According to r2SCAN meta-GGA, Y2Hf2RuIr3 [I4mm] has a theoretical electronic band gap of 0.00 eV.